## yttrium orthoaluminate (YAlO₃) [Pnma]
r2SCAN+rVV10 results
lattice thermal conductivity along a at 300 K by the Boltzmann equation in r2SCAN: 10.37 W/(m K)
lattice thermal conductivity along b at 300 K by the Boltzmann equation in r2SCAN: 13.01 W/(m K)
lattice thermal conductivity along c at 300 K by the Boltzmann equation in r2SCAN: 12.58 W/(m K)
free path beyond which half of the heat is carried at 300 K by the Boltzmann equation in r2SCAN: 83.3 nm
mean lattice thermal conductivity with one isotope of each element at 300 K by the Boltzmann equation in r2SCAN: 12.02 W/(m K)
share of the heat-carrying phonons' scattering that is by four-phonon collisions at 300 K by the Boltzmann equation in r2SCAN: 3.6 %
measured: thermal conductivity 11 W/(m K) (orthorhombic)

## Mg2Zn3SeS4 [I-4m2]
DFT-r2SCAN results
lattice thermal conductivity along a at 300 K by the Boltzmann equation in r2SCAN: 15.81 W/(m K)
lattice thermal conductivity along b at 300 K by the Boltzmann equation in r2SCAN: 15.81 W/(m K)
lattice thermal conductivity along c at 300 K by the Boltzmann equation in r2SCAN: 8.76 W/(m K)
free path beyond which half of the heat is carried at 300 K by the Boltzmann equation in r2SCAN: 108.7 nm
mean lattice thermal conductivity with one isotope of each element at 300 K by the Boltzmann equation in r2SCAN: 14.14 W/(m K)
share of the heat-carrying phonons' scattering that is by four-phonon collisions at 300 K by the Boltzmann equation in r2SCAN: 11.7 %

## AgCuCdSiSe₄ [I4̄]
DFT-r2SCAN results
lattice thermal conductivity along a at 300 K by the Boltzmann equation in r2SCAN: 1.22 W/(m K)
lattice thermal conductivity along b at 300 K by the Boltzmann equation in r2SCAN: 1.22 W/(m K)
lattice thermal conductivity along c at 300 K by the Boltzmann equation in r2SCAN: 1.01 W/(m K)
free path beyond which half of the heat is carried at 300 K by the Boltzmann equation in r2SCAN: 45.4 nm
mean lattice thermal conductivity with one isotope of each element at 300 K by the Boltzmann equation in r2SCAN: 1.16 W/(m K)
share of the heat-carrying phonons' scattering that is by four-phonon collisions at 300 K by the Boltzmann equation in r2SCAN: 22.0 %

## MgBeSi2P4 [I-4]
r2SCAN+rVV10 results
lattice thermal conductivity along a at 300 K by the Boltzmann equation in r2SCAN: 36.31 W/(m K)
lattice thermal conductivity along b at 300 K by the Boltzmann equation in r2SCAN: 36.31 W/(m K)
lattice thermal conductivity along c at 300 K by the Boltzmann equation in r2SCAN: 36.78 W/(m K)
free path beyond which half of the heat is carried at 300 K by the Boltzmann equation in r2SCAN: 208.4 nm
mean lattice thermal conductivity with one isotope of each element at 300 K by the Boltzmann equation in r2SCAN: 37.49 W/(m K)
share of the heat-carrying phonons' scattering that is by four-phonon collisions at 300 K by the Boltzmann equation in r2SCAN: 6.2 %

## Ca₅Ga₂As₆ [Pbam]
r2SCAN+rVV10 results
lattice thermal conductivity along a at 300 K by the Boltzmann equation in r2SCAN: 2.28 W/(m K)
lattice thermal conductivity along b at 300 K by the Boltzmann equation in r2SCAN: 2.18 W/(m K)
lattice thermal conductivity along c at 300 K by the Boltzmann equation in r2SCAN: 4.11 W/(m K)
free path beyond which half of the heat is carried at 300 K by the Boltzmann equation in r2SCAN: 24.6 nm
mean lattice thermal conductivity with one isotope of each element at 300 K by the Boltzmann equation in r2SCAN: 2.88 W/(m K)
share of the heat-carrying phonons' scattering that is by four-phonon collisions at 300 K by the Boltzmann equation in r2SCAN: 5.3 %

## ilmenite-type ZnGeO3 [R-3]
DFT-r2SCAN results
lattice thermal conductivity along a at 300 K by the Boltzmann equation in r2SCAN: 10.66 W/(m K)
lattice thermal conductivity along b at 300 K by the Boltzmann equation in r2SCAN: 10.66 W/(m K)
lattice thermal conductivity along c at 300 K by the Boltzmann equation in r2SCAN: 7.15 W/(m K)
free path beyond which half of the heat is carried at 300 K by the Boltzmann equation in r2SCAN: 43.8 nm
mean lattice thermal conductivity with one isotope of each element at 300 K by the Boltzmann equation in r2SCAN: 9.66 W/(m K)
share of the heat-carrying phonons' scattering that is by four-phonon collisions at 300 K by the Boltzmann equation in r2SCAN: 10.4 %

## ZnPt₃O₆ [Cmmm]
DFT-r2SCAN results
lattice thermal conductivity along a at 300 K by the Boltzmann equation in r2SCAN: 21.76 W/(m K)
lattice thermal conductivity along b at 300 K by the Boltzmann equation in r2SCAN: 16.53 W/(m K)
lattice thermal conductivity along c at 300 K by the Boltzmann equation in r2SCAN: 27.67 W/(m K)
free path beyond which half of the heat is carried at 300 K by the Boltzmann equation in r2SCAN: 112.2 nm
mean lattice thermal conductivity with one isotope of each element at 300 K by the Boltzmann equation in r2SCAN: 22.34 W/(m K)
share of the heat-carrying phonons' scattering that is by four-phonon collisions at 300 K by the Boltzmann equation in r2SCAN: 11.6 %

## CdZn₂O₃ [Cc]
DFT-r2SCAN results
lattice thermal conductivity along a at 300 K by the Boltzmann equation in r2SCAN: 10.92 W/(m K)
lattice thermal conductivity along b at 300 K by the Boltzmann equation in r2SCAN: 9.23 W/(m K)
lattice thermal conductivity along c at 300 K by the Boltzmann equation in r2SCAN: 10.59 W/(m K)
free path beyond which half of the heat is carried at 300 K by the Boltzmann equation in r2SCAN: 59.1 nm
mean lattice thermal conductivity with one isotope of each element at 300 K by the Boltzmann equation in r2SCAN: 10.59 W/(m K)
share of the heat-carrying phonons' scattering that is by four-phonon collisions at 300 K by the Boltzmann equation in r2SCAN: 11.3 %

## Ba2BiH [P4/nmm]
DFT-r2SCAN results
lattice thermal conductivity along a at 300 K by the Boltzmann equation in r2SCAN: 1.94 W/(m K)
lattice thermal conductivity along b at 300 K by the Boltzmann equation in r2SCAN: 1.94 W/(m K)
lattice thermal conductivity along c at 300 K by the Boltzmann equation in r2SCAN: 1.36 W/(m K)
free path beyond which half of the heat is carried at 300 K by the Boltzmann equation in r2SCAN: 12.9 nm
mean lattice thermal conductivity with one isotope of each element at 300 K by the Boltzmann equation in r2SCAN: 1.75 W/(m K)
share of the heat-carrying phonons' scattering that is by four-phonon collisions at 300 K by the Boltzmann equation in r2SCAN: 18.7 %

## Mg₂Ga₂Se₅ [P3̄m1]
r2SCAN+rVV10 results
lattice thermal conductivity along a at 300 K by the Boltzmann equation in r2SCAN: 7.49 W/(m K)
lattice thermal conductivity along b at 300 K by the Boltzmann equation in r2SCAN: 7.49 W/(m K)
lattice thermal conductivity along c at 300 K by the Boltzmann equation in r2SCAN: 1.00 W/(m K)
free path beyond which half of the heat is carried at 300 K by the Boltzmann equation in r2SCAN: 31.0 nm
mean lattice thermal conductivity with one isotope of each element at 300 K by the Boltzmann equation in r2SCAN: 5.46 W/(m K)
share of the heat-carrying phonons' scattering that is by four-phonon collisions at 300 K by the Boltzmann equation in r2SCAN: 8.3 %

## rhombohedral Sb2Te3 [R-3m]
r2SCAN+rVV10 results
lattice thermal conductivity along a at 300 K by the Boltzmann equation in r2SCAN: 2.05 W/(m K)
lattice thermal conductivity along b at 300 K by the Boltzmann equation in r2SCAN: 2.05 W/(m K)
lattice thermal conductivity along c at 300 K by the Boltzmann equation in r2SCAN: 0.71 W/(m K)
free path beyond which half of the heat is carried at 300 K by the Boltzmann equation in r2SCAN: 14.9 nm
mean lattice thermal conductivity with one isotope of each element at 300 K by the Boltzmann equation in r2SCAN: 1.61 W/(m K)
share of the heat-carrying phonons' scattering that is by four-phonon collisions at 300 K by the Boltzmann equation in r2SCAN: 9.2 %
measured: thermal conductivity 0.96 W/(m K) (single crystal, in the basal plane, 298 K, lattice part, p-type), thermal conductivity 1 W/(m K) (along c, bulk, approximate)

## Lu₆WO₁₂ [R3̄]
DFT-r2SCAN results
lattice thermal conductivity along a at 300 K by the Boltzmann equation in r2SCAN: 3.71 W/(m K)
lattice thermal conductivity along b at 300 K by the Boltzmann equation in r2SCAN: 3.71 W/(m K)
lattice thermal conductivity along c at 300 K by the Boltzmann equation in r2SCAN: 4.87 W/(m K)
free path beyond which half of the heat is carried at 300 K by the Boltzmann equation in r2SCAN: 52.5 nm
mean lattice thermal conductivity with one isotope of each element at 300 K by the Boltzmann equation in r2SCAN: 4.10 W/(m K)
share of the heat-carrying phonons' scattering that is by four-phonon collisions at 300 K by the Boltzmann equation in r2SCAN: 13.0 %

## MgHgSe₂ [Pmn2₁]
r2SCAN+rVV10 results
lattice thermal conductivity along a at 300 K by the Boltzmann equation in r2SCAN: 1.06 W/(m K)
lattice thermal conductivity along b at 300 K by the Boltzmann equation in r2SCAN: 0.43 W/(m K)
lattice thermal conductivity along c at 300 K by the Boltzmann equation in r2SCAN: 0.71 W/(m K)
free path beyond which half of the heat is carried at 300 K by the Boltzmann equation in r2SCAN: 6.9 nm
mean lattice thermal conductivity with one isotope of each element at 300 K by the Boltzmann equation in r2SCAN: 0.75 W/(m K)
share of the heat-carrying phonons' scattering that is by four-phonon collisions at 300 K by the Boltzmann equation in r2SCAN: 37.0 %

## Sn₂SiTe₆ [C2/c]
r2SCAN+rVV10 results
lattice thermal conductivity along a at 300 K by the Boltzmann equation in r2SCAN: 0.64 W/(m K)
lattice thermal conductivity along b at 300 K by the Boltzmann equation in r2SCAN: 0.45 W/(m K)
lattice thermal conductivity along c at 300 K by the Boltzmann equation in r2SCAN: 0.43 W/(m K)
free path beyond which half of the heat is carried at 300 K by the Boltzmann equation in r2SCAN: 17.7 nm
mean lattice thermal conductivity with one isotope of each element at 300 K by the Boltzmann equation in r2SCAN: 0.52 W/(m K)
share of the heat-carrying phonons' scattering that is by four-phonon collisions at 300 K by the Boltzmann equation in r2SCAN: 13.8 %

## ZnIn₂SnP₄ [I4̄2m]
r2SCAN+rVV10 results
lattice thermal conductivity along a at 300 K by the Boltzmann equation in r2SCAN: 39.70 W/(m K)
lattice thermal conductivity along b at 300 K by the Boltzmann equation in r2SCAN: 39.70 W/(m K)
lattice thermal conductivity along c at 300 K by the Boltzmann equation in r2SCAN: 39.81 W/(m K)
free path beyond which half of the heat is carried at 300 K by the Boltzmann equation in r2SCAN: 469.2 nm
mean lattice thermal conductivity with one isotope of each element at 300 K by the Boltzmann equation in r2SCAN: 42.28 W/(m K)
share of the heat-carrying phonons' scattering that is by four-phonon collisions in r2SCAN with dispersion forces at 300 K: 21.6 %

## ScSbTe₃ [Pnma]
r2SCAN+rVV10 results
lattice thermal conductivity along a at 300 K by the Boltzmann equation in r2SCAN: 0.78 W/(m K)
lattice thermal conductivity along b at 300 K by the Boltzmann equation in r2SCAN: 2.17 W/(m K)
lattice thermal conductivity along c at 300 K by the Boltzmann equation in r2SCAN: 0.44 W/(m K)
free path beyond which half of the heat is carried at 300 K by the Boltzmann equation in r2SCAN: 13.7 nm
mean lattice thermal conductivity with one isotope of each element at 300 K by the Boltzmann equation in r2SCAN: 1.14 W/(m K)
share of the heat-carrying phonons' scattering that is by four-phonon collisions at 300 K by the Boltzmann equation in r2SCAN: 12.8 %

## EuMnSbF [P4/nmm]
DFT-r2SCAN results
remark: without scattering by spins
lattice thermal conductivity along a at 300 K by the Boltzmann equation in r2SCAN: 4.14 W/(m K)
lattice thermal conductivity along b at 300 K by the Boltzmann equation in r2SCAN: 4.14 W/(m K)
lattice thermal conductivity along c at 300 K by the Boltzmann equation in r2SCAN: 2.96 W/(m K)
mean lattice thermal conductivity with one isotope of each element at 300 K by the Boltzmann equation in r2SCAN: 3.76 W/(m K)
lattice thermal conductivity in its best direction at 300 K by the Boltzmann equation in r2SCAN: 4.14 W/(m K)

## BaAu₂SiS₄ [I222]
r2SCAN+rVV10 results
lattice thermal conductivity along a at 300 K by the Boltzmann equation in r2SCAN: 2.69 W/(m K)
lattice thermal conductivity along b at 300 K by the Boltzmann equation in r2SCAN: 0.73 W/(m K)
lattice thermal conductivity along c at 300 K by the Boltzmann equation in r2SCAN: 1.40 W/(m K)
free path beyond which half of the heat is carried at 300 K by the Boltzmann equation in r2SCAN: 14.0 nm
mean lattice thermal conductivity with one isotope of each element at 300 K by the Boltzmann equation in r2SCAN: 1.62 W/(m K)
share of the heat-carrying phonons' scattering that is by four-phonon collisions at 300 K by the Boltzmann equation in r2SCAN: 13.3 %

## Rh2Sn3S3 [R-3]
r2SCAN+rVV10 results
lattice thermal conductivity along a at 300 K by the Boltzmann equation in r2SCAN: 9.56 W/(m K)
lattice thermal conductivity along b at 300 K by the Boltzmann equation in r2SCAN: 9.56 W/(m K)
lattice thermal conductivity along c at 300 K by the Boltzmann equation in r2SCAN: 10.83 W/(m K)
free path beyond which half of the heat is carried at 300 K by the Boltzmann equation in r2SCAN: 218.3 nm
mean lattice thermal conductivity with one isotope of each element at 300 K by the Boltzmann equation in r2SCAN: 10.16 W/(m K)
share of the heat-carrying phonons' scattering that is by four-phonon collisions at 300 K by the Boltzmann equation in r2SCAN: 2.9 %

## Cu₃Se₂S [Cmcm]
DFT-r2SCAN results
remark: without scattering by electrons; metallic, and in good metals electrons carry most of the heat; the lattice part leaves out scattering by electrons, so may be too high
lattice thermal conductivity along a at 300 K by the Boltzmann equation in r2SCAN: 3.06 W/(m K)
lattice thermal conductivity along b at 300 K by the Boltzmann equation in r2SCAN: 2.73 W/(m K)
lattice thermal conductivity along c at 300 K by the Boltzmann equation in r2SCAN: 1.07 W/(m K)
mean lattice thermal conductivity with one isotope of each element at 300 K by the Boltzmann equation in r2SCAN: 2.30 W/(m K)
lattice thermal conductivity in its best direction at 300 K by the Boltzmann equation in r2SCAN: 3.06 W/(m K)

## Ca3Al2As4 [C2/c]
DFT-r2SCAN results
lattice thermal conductivity along a at 300 K by the Boltzmann equation in r2SCAN: 2.10 W/(m K)
lattice thermal conductivity along b at 300 K by the Boltzmann equation in r2SCAN: 2.30 W/(m K)
lattice thermal conductivity along c at 300 K by the Boltzmann equation in r2SCAN: 1.82 W/(m K)
free path beyond which half of the heat is carried at 300 K by the Boltzmann equation in r2SCAN: 20.0 nm
mean lattice thermal conductivity with one isotope of each element at 300 K by the Boltzmann equation in r2SCAN: 2.08 W/(m K)
share of the heat-carrying phonons' scattering that is by four-phonon collisions at 300 K by the Boltzmann equation in r2SCAN: 19.7 %

## Al₄C₂SeS [I4̄]
DFT-r2SCAN results
lattice thermal conductivity along a at 300 K by the Boltzmann equation in r2SCAN: 32.62 W/(m K)
lattice thermal conductivity along b at 300 K by the Boltzmann equation in r2SCAN: 32.62 W/(m K)
lattice thermal conductivity along c at 300 K by the Boltzmann equation in r2SCAN: 34.97 W/(m K)
free path beyond which half of the heat is carried at 300 K by the Boltzmann equation in r2SCAN: 160.5 nm
mean lattice thermal conductivity with one isotope of each element at 300 K by the Boltzmann equation in r2SCAN: 35.90 W/(m K)
share of the heat-carrying phonons' scattering that is by four-phonon collisions at 300 K by the Boltzmann equation in r2SCAN: 3.6 %

## Ag₂MgSnTe₄ [I4̄2m]
r2SCAN+rVV10 results
lattice thermal conductivity along a at 300 K by the Boltzmann equation in r2SCAN: 1.07 W/(m K)
lattice thermal conductivity along b at 300 K by the Boltzmann equation in r2SCAN: 1.07 W/(m K)
lattice thermal conductivity along c at 300 K by the Boltzmann equation in r2SCAN: 0.84 W/(m K)
free path beyond which half of the heat is carried at 300 K by the Boltzmann equation in r2SCAN: 23.5 nm
mean lattice thermal conductivity with one isotope of each element at 300 K by the Boltzmann equation in r2SCAN: 1.00 W/(m K)
share of the heat-carrying phonons' scattering that is by four-phonon collisions at 300 K by the Boltzmann equation in r2SCAN: 32.3 %

## GdAsTe [Pnma]
DFT-r2SCAN results
remark: without scattering by spins
lattice thermal conductivity along a at 300 K by the Boltzmann equation in r2SCAN: 4.32 W/(m K)
lattice thermal conductivity along b at 300 K by the Boltzmann equation in r2SCAN: 6.54 W/(m K)
lattice thermal conductivity along c at 300 K by the Boltzmann equation in r2SCAN: 3.19 W/(m K)
mean lattice thermal conductivity with one isotope of each element at 300 K by the Boltzmann equation in r2SCAN: 4.79 W/(m K)
lattice thermal conductivity in its best direction at 300 K by the Boltzmann equation in r2SCAN: 6.54 W/(m K)